Within ωB97M-V//ωB97X-D3(BJ), the gas-phase dissociative electron attachment e⁻ + AlH2(NHtBu) → AlH(NHtBu) + H⁻ (remark: not checked against measurements) is found to have a thermochemical reaction threshold ΔE(0 K) of 2.95 eV. the gas-phase ion-pair formation e⁻ + tBuNHNH2 → (CH3)3CNNH2⁺ + H⁻ + e⁻ (parent molecule: tert-butylhydrazine) was studied in CCSD(T)//ωB97X-D3(BJ) (remark: not checked against measurements), where its thermochemical reaction threshold ΔE(0 K) equals 9.23 eV. Within B2GP-PLYP-D3(BJ)//ωB97X-D3(BJ), the gas-phase ion-pair formation e⁻ + AsH(NMe2) → AsH⁻ + NMe2⁺ + e⁻ (remark: not checked against measurements; a ground state's spin is unsure; the ion is taken intact, though it has a lower isomer) is found to have a thermochemical reaction threshold ΔE(0 K) of 10.22 eV. Within ωB97M-V//ωB97X-D3(BJ), the gas-phase dissociative ionization e⁻ + SiMeCl2 → SiMeCl + Cl⁺ + 2 e⁻ (remark: not checked against measurements) is found to have a thermochemical reaction threshold ΔE(0 K) of 16.23 eV.